Formula & Case & Functional & H-H distance at the transition state (a bond that the reaction forms) [Å] & Si-N distance at the transition state (a bond that the reaction forms) [Å] & N-H distance at the transition state (a bond that the reaction breaks) [Å] & Si-H distance at the transition state (a bond that the reaction breaks) [Å] & Lower bound on the transition state's imaginary frequency [cm-1] \\
\hline
β-Si3N4(0001) surface with 6.0 NH2/nm² and 6.0 NH/nm² & reaction N-H* + SiH3Me → N-SiH2Me* + H2 (first ligand exchange), 1.50 nm² cell & r²SCAN+rVV10 & 1.26 & 1.83 & 1.15 & 2.05 & 920 \\